According to DFT (LDA), Y4S4TeSe (C2/m) (remark: doubtful: it includes the strain energy of another functional's geometry) has an enthalpy of mixing ΔH_mix from the Immm end members Y2S2Se and Y2S2Te of 11.18 meV atom⁻¹.